Crystal; Symmetry; Method; Result
SrNi5Ge3; Cmcm; r²SCAN; "mean Bader basin volume (Sr) 18.0 Å³; mean Bader basin volume (Ni) 13.3 Å³; mean Bader basin volume (Ge) 16.8 Å³"
In2SnBi2; C2/m; r2SCAN+rVV10; "mean Bader basin volume (In) 26.3 Å³; mean Bader basin volume (Sn) 28.7 Å³; mean Bader basin volume (Bi) 32.1 Å³"
TlInZrSe3; P2_1/m; r2SCAN+rVV10; "mean Bader basin volume (Tl) 32.2 Å³; mean Bader basin volume (In) 24.5 Å³; mean Bader basin volume (Zr) 13.6 Å³; mean Bader basin volume (Se) 31.3 Å³"
Y2Au4Zn; C2/m; r²SCAN; "mean Bader basin volume (Y) 14.9 Å³; mean Bader basin volume (Au) 24.6 Å³; mean Bader basin volume (Zn) 16.4 Å³"
Ni5Rh4; I4/mmm; r²SCAN; "mean Bader basin volume (Ni) 10.7 Å³; mean Bader basin volume (Rh) 14.2 Å³"
TlIn2GaF6; R-3; r²SCAN; "mean Bader basin volume (Tl) 29.3 Å³; mean Bader basin volume (In) 27.7 Å³; mean Bader basin volume (Ga) 6.6 Å³; mean Bader basin volume (F) 14.5 Å³"
Ti4Co5Zn; P4/mmm; r²SCAN; "mean Bader basin volume (Ti) 9.7 Å³; mean Bader basin volume (Co) 15.7 Å³; mean Bader basin volume (Zn) 12.3 Å³"
CdSiN2; I-42d; r²SCAN; "mean Bader basin volume (Cd) 15.2 Å³; mean Bader basin volume (Si) 3.2 Å³; mean Bader basin volume (N) 14.3 Å³"